{"compound": "monoclinic Pd2CoTe4", "space_group": "C2/m, No. 12", "method": "r2SCAN", "atomic volume [Å^3/atom]": 22.4}
{"compound": "CuZnPdO4", "space_group": "Imma", "method": "r2SCAN+U", "atomic volume [Å^3/atom]": 10.9}
{"compound": "rhombohedral Fe9Mo2Zr", "space_group": "R-3m, No. 166", "method": "r2SCAN", "atomic volume [Å^3/atom]": 13.3}
{"compound": "orthorhombic VNi3Se2S2", "space_group": "Cmm2, No. 35", "method": "r2SCAN", "atomic volume [Å^3/atom]": 19.0}
{"compound": "orthorhombic GaV3N", "space_group": "Cmcm, No. 63", "method": "r2SCAN", "atomic volume [Å^3/atom]": 11.8}
{"compound": "cubic TaHfBa2O6", "space_group": "Fm-3m, No. 225", "method": "r2SCAN", "atomic volume [Å^3/atom]": 14.1}
{"compound": "MnPdSb4", "space_group": "P2/m", "method": "r2SCAN", "atomic volume [Å^3/atom]": 24.1}
{"compound": "La4RuIr2", "space_group": "C2/m", "method": "r2SCAN", "atomic volume [Å^3/atom]": 25.5}